formula  space group  method  magnetic moment [μ_B/atom]
FeNiPt2  Cmmm  r²SCAN+rVV10  1.29
CoPtZnZr  F-43m  rSCAN  0.26